Simulation summary

When CeAsSe (Pnma) is calculated with r2SCAN meta-GGA, the formation energy is -1.71 eV/atom.
We ran r2SCAN meta-GGA on the rubidium actinium fluoride Rb3AcF7 (Cm) and found that its sizes of spin moments (with spin-orbit coupling, F) is 0.12 μB and its net spin moment (with spin-orbit coupling) is 0.96 μB per formula unit.
We ran r2SCAN meta-GGA on the rubidium potassium rhodium oxide Rb2K2RhO4 (C2/m) and found that its quadrupole coupling size (O) is 4.60 MHz and its highest NQR line (O) is 1.38 MHz.
When intermetallic Ag7Ga2 (P-31m) is calculated with r2SCAN meta-GGA, the absorption of a small sphere in water (400 to 700 nm) is 16 μm²/μm³ and the absorption of a small sphere in water (700 to 1350 nm) is 2.1 μm²/μm³.